First-principles data

With PBE+D3, we obtain for CuAu-ordered InGaSb₂ (P4̄m2) a volume of 32.2 Å³ per atom.